[r2SCAN] YSc2Al intermetallic [Immm, orthorhombic]: energy given off on taking up N2 = 9.59 eV per molecule, mass that the first step takes up as N2 = 4.5 %
[r2SCAN] YNiIn2 [Cmcm]: energy given off on taking up N2 = 4.91 eV per molecule, mass that the first step takes up as N2 = 2.2 %
[r2SCAN] Mn5Co3 intermetallic [Cmmm, orthorhombic]: energy given off on taking up N2 = 2.01 eV per molecule, mass that the first step takes up as N2 = 7.2 %